Al$_2$NP (space group R3m, No. 160), -3% isotropic strain within the (0001) plane by r²SCAN → lowest ω$_{opt}$(Γ) (< 0 if imaginary) 158.6 1/cm
GeSiTa$_2$Ti$_2$ (space group P4mm, No. 99) by GGA-PBEsol → lowest ω$_{opt}$(Γ) (< 0 if imaginary) 83.03 1/cm
AgAl$_2$LiS$_4$ (space group I$\bar{4}$, No. 82) by GGA-PBEsol → lowest ω$_{opt}$(Γ) (< 0 if imaginary) 64.91 1/cm, orientationally averaged electronic relative permittivity ε$_r$,∞ 5.246, directionally averaged long-wavelength refractive index 2.291, birefringence (n$_e$ − n$_o$) -0.028
CdHgZn2S4 (space group P-42m), +3.6% shear strain between [110] and [001] by GGA-PBEsol → lowest ω$_{opt}$(Γ) (< 0 if imaginary) 41.23 1/cm
Nb$_3$W$_5$ (space group P$\bar{4}$m2, No. 115) by PET-MAD-S 1.6 (machine-learned potential) → lowest ω$_{opt}$(Γ) (< 0 if imaginary) 100.3 1/cm
O$_3$W (space group Pbcn, No. 60), 3 GPa by HSE06 → lowest ω$_{opt}$(Γ) (< 0 if imaginary) -35.93 1/cm
HfLaRh$_2$ (space group P4/mmm, No. 123) by r²SCAN → lowest ω$_{opt}$(Γ) (< 0 if imaginary) 58.01 1/cm, phonon-limited in-plane resistivity ρ$_{ab}$ at 300 K 56.08 micro-ohm cm, ρ$_c$ (phonon-limited, 300 K) 50.50 micro-ohm cm, λ$_{ep}$ 0.996, electron mean free path λ (300 K) 2.572 nm
Bi12SnO20 (space group I23) by HSE06 → lowest ω$_{opt}$(Γ) (< 0 if imaginary) 39.20 1/cm
SnSi3 (space group Imm2), +1.6% uniaxial strain along [001], other dimensions held by GFN1-xTB (tight binding) → lowest ω$_{opt}$(Γ) (< 0 if imaginary) 39.15 1/cm
CoGaNi$_2$ (space group P4/mmm, No. 123), [001] axis strained uniaxially by -3% by GGA-PBEsol → lowest ω$_{opt}$(Γ) (< 0 if imaginary) 174.5 1/cm
L12 HfPt$_3$ by LDA → lowest ω$_{opt}$(Γ) (< 0 if imaginary) 119.0 1/cm
AlTaW$_4$ (space group Cmmm, No. 65) by EAM (force field) → lowest ω$_{opt}$(Γ) (< 0 if imaginary) 109.9 1/cm
CdGaSc (space group P$\bar{6}$m2, No. 187) by HSE06 → lowest ω$_{opt}$(Γ) (< 0 if imaginary) 58.46 1/cm
Cd$_2$Cs$_2$Li$_2$SeTe$_3$ (space group C2, No. 5) by GGA-PBEsol → lowest ω$_{opt}$(Γ) (< 0 if imaginary) 40.46 1/cm, orientationally averaged electronic relative permittivity ε$_r$,∞ 5.949, directionally averaged long-wavelength refractive index 2.439
AuPd$_3$ (space group I4/mmm, No. 139), 4 GPa by SevenNet-0 (machine-learned potential) → lowest ω$_{opt}$(Γ) (< 0 if imaginary) 95.59 1/cm
TeBr3 (space group Cm), at 2 GPa by PET-OMat-S+D3(BJ) (machine-learned potential) → lowest ω$_{opt}$(Γ) (< 0 if imaginary) 38.63 1/cm
In$_3$LaY$_2$ (space group P4/mmm, No. 123) by PET-OMat-S (machine-learned potential) → lowest ω$_{opt}$(Γ) (< 0 if imaginary) 64.49 1/cm
Ba6NaCd2In3 (space group Immm), -1% biaxial strain in the (010) plane by GGA-PBEsol → lowest ω$_{opt}$(Γ) (< 0 if imaginary) 22.69 1/cm
HfNScSn (space group P6$_3$mc, No. 186) by MACE-MPA-0 (machine-learned potential) → lowest ω$_{opt}$(Γ) (< 0 if imaginary) 54.74 1/cm
Mg2SnS3O (space group Cm), +1.8% shear strain between [001] and [010] by GGA-PBEsol → lowest ω$_{opt}$(Γ) (< 0 if imaginary) 73.41 1/cm
Ba$_2$CoO$_6$Sb (space group Fm$\bar{3}$m, No. 225) by PET-OMat-S (machine-learned potential) (remark: not the ground state) → lowest ω$_{opt}$(Γ) (< 0 if imaginary) 121.5 1/cm
AsBaGeRh$_2$ (space group I4mm, No. 107) by vdW-DF2 → lowest ω$_{opt}$(Γ) (< 0 if imaginary) 67.39 1/cm
BHS (space group P2$_1$/m, No. 11), using the BSF cell parameters by PET-MAD-S 1.6+D3(BJ) (machine-learned potential) → lowest ω$_{opt}$(Γ) (< 0 if imaginary) 63.72 1/cm
In$_2$STe (space group Pmn2$_1$, No. 31) by PET-OMAD-S (machine-learned potential) → lowest ω$_{opt}$(Γ) (< 0 if imaginary) 30.75 1/cm